ordered inverse spinel Zn2SnO4 (P4_122, No. 91), Au interstitial (Au(i))
functional: hybrid DFT (HSE06)
remark: this charge state isn't settled
distance from the Au atom to its nearest neighbour, O (charge +1): 1.93 Å

amorphous La2Si2O7, one Ar atom, at one cell's lowest site, centred 2.22 Å from the nearest atom of the undisturbed glass, closest contact Ar to O 2.84 Å, at rest
functional: r2SCAN+rVV10
remark: a learned potential made the glass; bonds of the glass change
Bader charge of Ar: -0.01 e
largest displacement of an atom of the glass: 1.33 Å
strain energy of the glass: 0.40 eV
strain energy that stays once the gas is removed: 0.28 eV

β-Si3N4(0001) with 6.0 NH2 and 6.0 NH per nm², band of the N-H stretch of weakly hydrogen-bonded NH2 bonded to Si (one mode per cell) at the reacting site after the step N-H* + HfI4 → N-HfI3* + HI, 1.5 nm² cell
functional: rev-vdW-DF2
remark: the product may have lower forms
mean length of the stretching bonds: 1.027 Å

vacuum-separated HfO2 (-111) slab containing 6 cation layers and constructed from the monoclinic structure (space group P21/c), p(2×1), clean surfaces, 2 substitutional Y at Hf sites with 1 O vacancy per 87 Å² cell, dopants in the middle of the film
functional: one-shot HSE06 on r2SCAN+rVV10 orbitals and geometries
remark: not checked against measurements
solution energy (taking up bixbyite Y2O3 and giving off monoclinic HfO2): 0.773 eV per Y

zincblende GaP (F-43m, No. 216), P vacancy (V(P)), total magnetic moment 0 μB for q = +3 and 1 μB for q = +2
functional: HISS
remark: one charge is never the lowest (negative U); other motions may carry the capture; such barriers missed their lab check, and real ones can be far lower
Marcus capture barrier (electron capture at charge +3): 1.71 eV

ordered Hf0.5Zr0.5O2 (Pc, No. 7), W–vacancy defect pair (W(Hf)–V(O)), polar orthorhombic phase, Hf and Zr in alternate (001) planes, charge 0, spin 1, on the O site with 2 Hf and 2 Zr at a mean 2.19 Å, about C1 symmetry, nucleus: Zr with 6 O at 2.07 to 2.21 Å, 3.33 Å from the atom with the most spin
functional: r2SCAN on HSE06 geometries
net spin on the atom (in its Voronoi cell): -0.019 electrons

trigonal Ni2Al3 (P-3m1, No. 164), Rh dopant on a Ni site (Rh(Ni))
functional: RPBE on r2SCAN geometries
remark: not checked against measurements
solution energy (against bulk Rh and bulk Ni): -0.51 eV

transition state of the gas-phase reaction Ru(cyclo[CHCHCHCHN])(EtCp) + Si(CH3)(OSiH3)3 → Ru(cyclo[CHCHCHCHN])(CH3) + Si(OSiH3)3(cyclo[C(CH2CH3)CHCHCHCH]), singlet path, step 1 of 2; second reactant: a molecular model of a methyl; surface modeled: a low-k organosilicate
functional: ωB97X-D3(BJ)
Si-C distance (bond that the reaction forms): 3.35 Å
Si-C Mayer bond order (bond that the reaction forms): 0.00

cleavage of Si2Cl6* into SiCl2SiCl3* + Cl* on a CoSi2(111) slab terminated by Si and pre-covered by 1.3 diisopropylacetamidinate per nm², 1.49 nm² cell, iPr-amd: N,N'-diisopropylacetamidinate
functional: optB88-vdW//rev-vdW-DF2
remark: the same calculation in rev-vdW-DF2 missed its lab check on clean surfaces' barriers; the clean surface's cell may differ in width
energy of the transition state less that on the clean surface, both relative to the gas: -0.43 eV

antiferrodistortive SrTiO3, Au dopant on a Ti site (Au(Ti)), charge -2, spin 1/2, about C1 symmetry, nucleus: Sr with 11 O at 2.55 to 2.91 Å, 3.4 Å from the atom with the most spin
functional: PBEsol on HSE06 geometries
remark: this charge is never the stable one; some of the distortion may be the host's own
quadrupole coupling eQVzz/h of ⁸⁷Sr: -13.9 MHz
net spin on the atom (in its Voronoi cell): -0.001 electrons

interstitial H near the interface of Hf0.5Zr0.5O2/SiO2 on Si(001), 0.7 Å into the amorphous SiO2 from interface 2, the first interface of SiO2 with Hf0.5Zr0.5O2, bonded to 1 O at charge +1, bonded to 1 Hf + 1 Zr at charge -1
functional: DFT (r2SCAN)
remark: one site in one model; the H stays a proton, with its electrons on the stack's own atoms; its depth differs with its charge; the same calculation in HSE06 missed its lab check
effective correlation energy U (charge 0): -1.96 eV

monoclinic Ga2O3, Mg–Sn defect pair (Mg(Ga)–Sn(Ga)), charge +1, spin 1/2, on the Ga site with 6 O at a mean 2.00 Å and the Ga site with 6 O at a mean 2.00 Å, about C1 symmetry, nucleus: Ga with 4 O at 1.81 to 1.92 Å, 1.92 Å from the atom with the most spin
functional: r2SCAN on HSE06 geometries
remark: the isotropic part lacks core polarization; in a test radical the isotropic part was over 25% off the all-electron value
isotropic ⁶⁹Ga hyperfine coupling a: -74.9 MHz
axial ⁶⁹Ga hyperfine coupling b (A∥ = a + 2b): 1.83 MHz

lone N2 molecule on free-standing monolayer h-BN with a 10-atom double-hexagon pore, one H bonded to each of its 8 edge atoms, the relaxed defect's faces differ, one named the top side
functional: RPBE-D3(0) on r2SCAN+rVV10 geometries
remark: r2SCAN+rVV10 missed its lab check on the few such cases measured; partly strain, at r2SCAN+rVV10's lattice constant
barrier to pass through the sheet from its deepest physisorption well: 0.15 eV

stibnite Sb2S3 (Pnma, No. 62), Pd dopant on a Sb site (Pd(Sb)), 4c site, 5-fold coordinated by sulfur, average site–S distance 2.70 Å
functional: r2SCAN+rVV10 with HSE06 band edges
zero phonon line (hole capture at charge -3): 0.97 eV
relaxation energy (hole capture at charge -3): 0.45 eV
classical barrier to nonradiative capture (hole capture at charge -3): 0.15 eV

F⁻ attack on the Si-Si bond of SiH3-SiH3 in aqueous solution (silicon cluster model), 1 M etchant, 2 more waters treated explicitly, associative channel
functional: ωB97M-V/C-PCM//B3LYP-D4
remark: this method missed its lab check; the change with temperature is unreliable; rough, as its top isn't a saddle
log10 of the Eyring rate per bond in s⁻¹ (80 °C, 1 mol/L of etchant): 1.8

hexagonal TiB2 (P6/mmm, No. 191), N interstitial migration, at the top of the highest barrier on the 3D diffusion pathway, 2 B neighboring N
functional: DFT (r2SCAN)
shortest N-B distance: 1.38 Å
distance of N from the nearest ideal B site: 0.97 Å
length of N's hop: 1.08 Å

the reaction H2* → 2 H* on Ni/Si-terminated NiSi(111) precovered with 1.9 (EtCp) per nm², 1.54 nm² cell
functional: RPBE//rev-vdW-DF2
remark: not checked against measurements
reaction energy (each species adsorbed separately): -1.13 eV

In-Ga-Zn oxide (amorphous, 2:1:1 metal atomic ratio), O atom (neighbours Zn at 1.99 Å (which has 4 O), Zn at 2.02 Å (5 O), Zn at 2.06 Å (4 O), In at 2.22 Å (6 O)), non-defective cell, melt-quench realization 6, spectrum broadened by 1 eV, photon energies calibrated using the experimental ZnO peak
functional: r2SCAN with a full core hole
remark: such values missed their lab check; a learned potential made the glass
onset of the O K-edge absorption (where the cross-section reaches 0.25 Mb): 532.09 eV
centroid of the O K-edge absorption (over 528 to 548 eV): 538.50 eV
peak energy of the O K-edge absorption (1st of 3 peaks): 534.2 eV
peak energy of the O K-edge absorption (2nd of 3 peaks): 537.5 eV
peak energy of the O K-edge absorption (3rd of 3 peaks): 543.2 eV

bare RuO2(110), etch step *Ru + *OH + HBr(g) → *Ru-Br + H2O(g) (HBr turning OH into H2O; once the site has reacted with 1 HBr), 1.18 nm² cell
functional: RPBE//r2SCAN+rVV10
remark: not checked against measurements; a better way to the gas may need less; its electronic state is in doubt; r2SCAN+rVV10's magnetism here may be an artefact
desorption energy of the gaseous product: 1.38 eV

bare (001) surface of monoclinic HfO2, surface Hf atom (bonded to 6 O and H; 1.0 Å below the adsorbate-free surface's top heavy atom) beside reacted SiHMe3 (split into C3H9Si (on Hf and O) and H (on Hf)), coverage 0.95 × 10¹⁴ cm⁻²
functional: PBEsol ΔSCF on r2SCAN+rVV10 geometries
remark: its lab check passed, but had no case like this; the surface is metastable, as it has a lower form; other products may be lower; less sure for a transition metal in a compound
core-level Hf 4f7/2 binding-energy shift (relative to the substrate's own line): -0.24 eV

fluorinated bixbyite Y2O3(111), with 3.1 bridging F per nm², surface Y atom (bonded to 5 O and F, and to Cl of the adsorbate; 1.4 Å below the adsorbate-free surface's top heavy atom; one of 2 alike) beside reacted MoO2Cl2 (split into ClMoO2 (on O and Y) and Cl (on Y)), coverage 0.52 per nm²
functional: r2SCAN+rVV10
remark: other products may be lower
shortest bond length Y-O: 2.24 Å
longest bond length Y-O: 2.38 Å
bond length Y-F: 2.70 Å
bond length Y-Cl (to the adsorbate): 2.97 Å

low-density amorphous structure of InGaZnO4 at 5.53 grams per cubic centimetre, O atom (neighbours Ga at 1.81 Å (which has 4 O), Ga at 1.83 Å (4 O), In at 2.18 Å (6 O)), non-defective cell, melt-quench realization 5, spectrum broadened by 1 eV, photon energies calibrated using the experimental ZnO peak
functional: LAK with a full core hole on r2SCAN geometries
remark: such values missed their lab check; a learned potential made the glass
onset of the O K-edge absorption (where the cross-section reaches 0.25 Mb): 532.35 eV
centroid of the O K-edge absorption (over 528 to 548 eV): 538.75 eV
peak energy of the O K-edge absorption (1st of 3 peaks): 534.1 eV
peak energy of the O K-edge absorption (2nd of 3 peaks): 536.6 eV
peak energy of the O K-edge absorption (3rd of 3 peaks): 545.1 eV

intermediate of the gas-phase reaction Ru(cyclo[CHCHCHCHN])(EtCp) + Si(CH3)(OSiH3)3 → Ru(cyclo[CHCHCHCHN])(CH3) + Si(OSiH3)3(cyclo[C(CH2CH3)CHCHCHCH]), singlet, whose only reacting bonds are the old Ru-C and the new Ru-C; second reactant: a molecular model of a methyl; surface modeled: a low-k organosilicate
functional: ωB97X-D3(BJ)
entropy at 298 K and 1 bar relative to the separated reactants: -220.6 J/(mol K)
Ru-Si distance (additional bond between the two reactants): 2.32 Å
Ru-Si Mayer bond order (additional bond between the two reactants): 0.78
C-Si distance (additional bond between the two reactants): 2.68 Å
C-Si Mayer bond order (additional bond between the two reactants): 0.20
total Hirshfeld charge on the first reactant's atoms: 0.34 e

elementary step HCOOH* → COOH* + H* on F-covered Ru(0001) with 11.8 preadsorbed F atoms per nm², surface cell area 1.02 nm²
functional: r2SCAN+rVV10//rev-vdW-DF2
remark: the same calculation in rev-vdW-DF2 missed its lab check on clean surfaces' barriers
activation barrier from the adsorbed reactant: 1.47 eV
reverse activation barrier from the separately adsorbed products: 0.29 eV
energy of the transition state less that on the clean surface, both relative to the gas: 0.96 eV